Simulation summary

Compound; Symmetry; Functional; Result; expt.
TeSeO4; P-1; rev-vdW-DF2; "D_calc 4.842 g/cc; avg. NN distance rNN 1.809 Å; a-axis lattice constant 7.726 Å; unit cell dimension b 7.822 Å; unit-cell edge length c 7.845 Å"; TeSeO4 (Cc): density 4.927 g/cm³ (X-ray diffraction)
Cs₂NbBr₄I₂; I4/mmm; DFT (r2SCAN); "D_calc 4.451 g/cc; avg. NN distance rNN 2.934 Å; a-axis lattice constant 7.941 Å; unit-cell edge length c 11.03 Å; average distance from the Cs site to its 12 nearest neighbors 3.952 Å"; -
C₃HClTe₃; P2₁/c; r2SCAN+D3(BJ); "D_calc 4.112 g/cc; avg. NN distance rNN 1.680 Å; a-axis lattice constant 4.374 Å; unit cell dimension b 11.29 Å; unit-cell edge length c 14.97 Å; interaxial angle β in the conventional cell 95.72 deg"; -
Ta₂Si₅C₇; R3m; DFT (r2SCAN); "D_calc 6.066 g/cc; avg. NN distance rNN 1.923 Å; a-axis lattice constant 3.154 Å; unit-cell edge length c 55.89 Å; average distance from the Ta site to its 4 nearest neighbors 2.070 Å"; -